Benchmark for PrNi4B (P6/mmm)

Lattice constant c. Calculations give 6.984 Å with PBE. In the lab it is 6.972 Å (298 K) and 6.951 Å (298 K).

Lattice constant a. Calculations give 5.07 Å with PBE. In the lab it is 5.065 Å (298 K), 5.063 Å (298 K) and 5.071 Å (298 K).